First-principles data

mBEEF gives neutral Mg on the Al site in AlMg3B8 (space group #191) (48-atom cell, from the pure elements) a formation enthalpy of 0.02 eV.
OFR2 predicts that neutral W on the Mo site (site 7 of 7) in ordered W0.25Mo1.75N (space group #25) (24-atom cell, from the pure elements) (remark: doubtful: it includes the strain energy of another functional's geometry) has a formation enthalpy of 0.36 eV.
DFT-r2SCAN gives a neutral Ga vacancy in InGaAl2N4 (space group I-42m) (32-atom cell, from the pure elements) a formation enthalpy of 7.29 eV.
DFT-r2SCAN gives neutral Br on the Au site in AuFr4Br3 (space group #65) (32-atom cell, from the pure elements) a formation enthalpy of -3.57 eV.
DFT-HSE06 predicts that a neutral native Zn interstitial in ordered Mg0.75Zn0.25O (space group #12) (32-atom cell, from the pure elements) (remark: doubtful: it includes the strain energy of another functional's geometry) has a formation enthalpy of 6.22 eV.
DFT-HSE06 predicts that the neutral Au vacancy (next to 3 Au, 3 In and 6 Pd) in In2Au3Pd4 (space group #12) (36-atom cell, from the pure elements) (remark: doubtful: it includes the strain energy of another functional's geometry) has a formation enthalpy of 0.95 eV.
DFT-r2SCAN predicts that neutral Al on the Nb site (15-fold site) in AlNb3C (space group #63) (30-atom cell, from the pure elements) has a formation enthalpy of 1.38 eV.
AM05 gives the neutral Si vacancy (site 2 of 6) in ordered Sn0.5Si3Ge2.5C (space group #1) (28-atom cell, from the pure elements) (remark: doubtful: it includes the strain energy of another functional's geometry) a formation enthalpy of 1.01 eV.
mBEEF gives a neutral Ni vacancy (next to 8 Mo and 4 W) in W3Mo3Ni2 (space group P4mm) (32-atom cell, from the pure elements) (remark: doubtful: it includes the strain energy of another functional's geometry) a formation enthalpy of 3.04 eV.
rSCAN predicts that neutral Mg on the Au site (3-fold site) in AuMgP (space group #156) (24-atom cell, from the pure elements) (remark: doubtful: it includes the strain energy of another functional's geometry) has a formation enthalpy of -0.61 eV.
DFT-r2SCAN gives neutral As on the Al site (next to 4 As) in Al2In5As6Sb (space group #8) (28-atom cell, from the pure elements) a formation enthalpy of 2.43 eV.
MS-PBEl gives a neutral Mn vacancy in MnWO4 (space group Cmcm) (36-atom cell, from the pure elements) (remark: not the ground state; doubtful: it includes the strain energy of another functional's geometry) a formation enthalpy of 2.61 eV.
SevenNet-l3i5 (machine-learned potential) gives a neutral Nb vacancy in ZrNbSi2As2 (space group P4mm) (24-atom cell, from the pure elements) a formation enthalpy of 3.22 eV.
SevenNet-0 (machine-learned potential) predicts that the neutral F vacancy in PdRb2F2Cl2 (space group #25) (28-atom cell, from the pure elements) has a formation enthalpy of 2.79 eV.
DFT-HSE06 predicts that neutral N in an interstitial position in Zn5Au6Mg (space group #12) (24-atom cell, from the pure elements) (remark: doubtful: it includes the strain energy of another functional's geometry) has a formation enthalpy of 2.79 eV.
DFT-HSE06 predicts that a neutral Cu-on-Rh antisite (site 1 of 2) in Rh3Cu (space group I4/mmm) (32-atom cell, Cu-rich) (remark: doubtful: it includes the strain energy of another functional's geometry) has a formation enthalpy of 0.75 eV.